| Compound | Space group | Functional | Formation energy referenced to the P63mc phases of CdSe and ZnSe [meV atom⁻¹] |
|---|---|---|---|
| CdSe2Zn | Cm, monoclinic | PBE | 16.60 |